At the r2SCAN level, Sr2Cu9Al (space group Cmmm) shows a magnetic moment of 0.00 μB/atom.

At the r2SCAN level, Er2RuZn3 (space group R-3m) (remark: 4f moments left out) shows a magnetic moment of 0.00 μB/atom.

At the r2SCAN+rVV10 level, Si2(CN2)N2 (space group C2) shows a magnetic moment of 0.00 μB/atom.

According to r2SCAN, Pt4AuZn (space group Cmmm) has a magnetic moment of 0.00 μB/atom.

According to r2SCAN, Pr3Mo2N6 (space group I4/mmm) (remark: 4f moments left out) has a magnetic moment of 0.00 μB/atom.

According to HSE06, Y2Mo4O15 (space group P21/c) has a magnetic moment of 0.00 μB/atom.

At the r2SCAN+U+rVV10 level, Ni4TiGeO8 (space group F-43m) shows a magnetic moment of 0.00 μB/atom.

At the PBEsol level, Mg31Ru32BiP32 (space group Cm) shows a magnetic moment of 0.00 μB/atom.

According to optB86b-vdW, BS (space group R3m) has a magnetic moment of 0.00 μB/atom.

At the r2SCAN0 level, BaSr23Ca8O32 (space group P4/mmm) shows a magnetic moment of 0.00 μB/atom.

At the r2SCAN level, Sc3Zr (space group Pm-3m) (remark: the magnetic order is undecided) shows a magnetic moment of 0.00 μB/atom.

At the r2SCAN level, BaPt6B4 (space group P-3m1) shows a magnetic moment of 0.00 μB/atom.